DFT results

chalcopyrite CdSiAs2 (I-42d); DFT (r2SCAN); band gap's slope at 300 K (by thermal expansion): -0.23 meV/K; band gap's zero point shift (by thermal expansion): -36 meV; band gap's shift at 300 K (by thermal expansion): -82 meV